DFT (r2SCAN) gives IrRh2Mg (space group Imm2) a bulk resistivity times mean free path along the axis where the product is largest of 19.7 ×10⁻¹⁶ Ω m².
DFT (r2SCAN) predicts that Ti2WRu (space group P4/mmm) has a bulk resistivity times mean free path along the axis where the product is largest of 8.85 ×10⁻¹⁶ Ω m².
DFT (r2SCAN) predicts that In3Cu2NiZr2Sc (space group Amm2) has a bulk resistivity times mean free path along the axis where the product is largest of 78.3 ×10⁻¹⁶ Ω m² and a spin polarisation of the current of -9 %.
DFT (r2SCAN) gives PbAgTb (space group P63mc) a bulk resistivity times mean free path along the axis where the product is largest of 136 ×10⁻¹⁶ Ω m².
DFT (r2SCAN) gives MgIn4 (space group P4/mmm) a bulk resistivity times mean free path along the axis where the product is largest of 12.4 ×10⁻¹⁶ Ω m².
DFT (r2SCAN) predicts that D023 Al3Hf (space group I4/mmm) has a bulk resistivity times mean free path along the axis where the product is largest of 28.9 ×10⁻¹⁶ Ω m².
DFT (r2SCAN) predicts that Pt2ZnSe3 (space group P-3m1) has a bulk resistivity times mean free path along the axis where the product is largest of 145 ×10⁻¹⁶ Ω m².
DFT (r2SCAN) predicts that Nb3Mn3C (space group I41md) has a bulk resistivity times mean free path along the axis where the product is largest of 58.4 ×10⁻¹⁶ Ω m² and a spin polarisation of the current of 19 %.
DFT (r2SCAN) gives Ga4Pt3MgSr2 (space group P-4m2) a bulk resistivity times mean free path along the axis where the product is largest of 29.6 ×10⁻¹⁶ Ω m².
DFT (r2SCAN) predicts that Au2IrRhLa4 (space group P2/m) has a bulk resistivity times mean free path along the axis where the product is largest of 28.1 ×10⁻¹⁶ Ω m².
DFT (r2SCAN) predicts that SnZnPt6Ba2 (space group C2/m) has a bulk resistivity times mean free path along the axis where the product is largest of 61.5 ×10⁻¹⁶ Ω m².
DFT (r2SCAN) gives Zr2Mg3Sc2 (space group Cmmm) a bulk resistivity times mean free path along the axis where the product is largest of 31.3 ×10⁻¹⁶ Ω m².
DFT (r2SCAN) gives ZnNbTa (space group Cmme) a bulk resistivity times mean free path along the axis where the product is largest of 20.5 ×10⁻¹⁶ Ω m².
DFT (r2SCAN) predicts that Ir2Ni3Fe3 (space group Immm) has a bulk resistivity times mean free path along the axis where the product is largest of 29.2 ×10⁻¹⁶ Ω m².
DFT (r2SCAN) gives Au2ThGd (space group Pmn21) a bulk resistivity times mean free path along the axis where the product is largest of 39.8 ×10⁻¹⁶ Ω m².
DFT (r2SCAN) gives ScZr14Nb (space group Amm2) a bulk resistivity times mean free path along the axis where the product is largest of 39.9 ×10⁻¹⁶ Ω m².